| compound | case | functional | remark | result |
|---|---|---|---|---|
| the reaction Al(C2H5)2(acac)* → Al(C2H5)2* + acac* on Al-terminated Ni2Al3(10-11) | acac: acetylacetonate | harmonic transition-state theory on RPBE//rev-vdW-DF2 | no saddle was found on the path | log10(kf/s⁻¹) at 200 °C 4.8; log10(kf/s⁻¹) at 300 °C 6.6; log10(kf/s⁻¹) at 400 °C 7.8; log10(k_rev/s⁻¹) at 300 °C, per site at unit coverages 8.9; log10 of the reactive sticking coefficient at 300 °C -6.8 |
| amorphous In-Ga-Zn oxide (In:Ga:Zn = 1:1:4) | O atom (bonded to 4 Zn; 3.94 Å from the defect) at interstitial H (charge -1; as a hydroxyl; nearest metals Zn at 2.3 Å, Zn at 2.7 Å, Zn at 2.7 Å, Ga at 2.8 Å and In at 2.8 Å) | LAK on r²SCAN geometries | such values missed their lab check; a learned potential made the glass; metals trap two of the electrons, and in HSE06 such forms are almost never as stable as charge +1; includes a lasting rearrangement of the glass | ¹⁷O quadrupole coupling constant (C_Q) -1.04 MHz |
| SnF₄(001) slab | reaction Sn* + 4 F* + 3 H2(g) → Sn vacancy + SnH3F(g) + 3 HF(g) at a top Sn atom (originally bonded to 6 F), surface area of 1.65 nm² per cell | rev-vdW-DF2//r²SCAN+rVV10 | r2SCAN+rVV10 missed its lab check on which materials etch | overall reaction energy per removed atom 4.23 eV |
| initially bare, fully dehydroxylated (siloxane-bridged) α-quartz SiO₂(0001) after loss of 3.5 O/nm² and uptake of 2 Cl per O lost | surface area of 1.44 nm² per cell | RPBE//r²SCAN+rVV10 | a rebuilt layer, which a real surface needn't reach | surface-modification-induced change in vacuum level relative to the electrostatic potential at the slab center 0.02 eV |